r2SCAN+SOC run on La2Cu3Ga4Al (P-4m2), neutral Ga vacancy (site 2 of 3), 30-atom cell, from the pure elements finished: formation energy = 2.02 eV
vdW-DF-C09 run on IrPTe(001) slab (P21/c), film 9.1 angstroms in thickness (remark: doubtful: it includes the strain energy of another functional's geometry) finished: surface energy = 1.41 J/m²
HISS run on Nb3Mo9S6As2Se16 (P31m), dopants close together (remark: doubtful: it includes the strain energy of another functional's geometry) finished: interaction energy of the pair (negative for attraction) = -0.113 eV
vdW-DF2 run on CaCu2Ga3 (P6/mmm), Au incorporated on the Cu sublattice, 1/12 substitution (remark: doubtful: it includes the strain energy of another functional's geometry) finished: substitution energy = -0.17 eV
BEEF-vdW run on Pd6Cu5Ge(010) slab (Cmmm), film 18.9 angstroms in thickness finished: work function = 5.04 eV
r²SCAN run on Ti8Ru3Pd (P4/mmm), neutral Ru vacancy (site 2 of 2), supercell size: 48 atoms finished: density of states within about 0.4 eV of the Fermi level = 0.866 states/eV per atom
GGA-PBEsol run on TiMoC (R3m) finished: density of states within about 0.2 eV of the Fermi level = 0.744 states/eV per atom, mean Fermi velocity = 2.606 10⁵ m/s
MS2 run on Al2TeS (P4/mmm) (remark: doubtful: it includes the strain energy of another functional's geometry) finished: energy of mixing from AlTe and AlS in the Fm-3m structure = 81.27 meV/atom